DFT results

According to PBEsol, the surface step with line direction [3-31] on the (110) plane of tungsten disilicide (C11b structure, unreconstructed, one layer high, from the vicinal (3 2 -3) surface with terraces 5.7 Å wide) (remark: such dipoles came out smaller than the few measured ones) has a step-edge dipole p_step per unit cell along the step (positive if the work function drops) of -0.058 D.

According to RPBE on rescaled PBEsol geometries, the close-packed step with a triangular microfacet (type B) between (111) terraces of iridium in Fm-3m (vicinal model: unreconstructed (221), single-height steps, terrace width = 7.8 Å) (remark: such dipoles came out smaller than the few measured ones) has a step-edge dipole p_step per unit cell along the step (positive if the work function drops) of 0.193 D.

According to RPBE on rescaled PBEsol geometries, the surface step with line direction [1-10] on the (110) plane of ruthenium aluminide in Pm-3m (single-height step on vicinal (5 5 -1) with 14.9 Å wide terraces, no reconstruction, PBEsol lowest-energy edge at midpoint chemical potentials, minimum coordination number 7 at Al, 0.5 extra Al atoms per repeat unit with respect to the bulk and terraces) (remark: such dipoles came out smaller than the few measured ones) has a step-edge dipole p_step per unit cell along the step (positive if the work function drops) of 0.070 D.

According to LDA on rescaled PBEsol geometries, the close-packed ledge of type A, with a fourfold microfacet, on (111)-oriented surfaces of nickel disilicide (fluorite structure, unreconstructed, Si-Ni-Si trilayer-terminated terraces, single-layer step, vicinal (335) surface, terrace width 12.1 Å, most stable edge termination in PBEsol at mid-range chemical potentials, lowest-coordinated atom 5-fold Si, stoichiometric) (remark: such dipoles came out smaller than the few measured ones) has a step-edge dipole p_step per unit cell along the step (positive if the work function drops) of -0.352 D.